First-principles data

Calculations on PdPbF6 (R-3m) with evGW0@PBEsol yield a calculated energy band gap of 4.4 eV. Calculations on AgInTe2 (I-42m) (+1% biaxial strain in the (110) plane) with DD-r2SCANH yield a calculated energy band gap of 1.9 eV. In experiments on unstrained AgInTe2 (chalcopyrite, I-42d), the band gap is 0.95 eV (thermal gap at 0 K).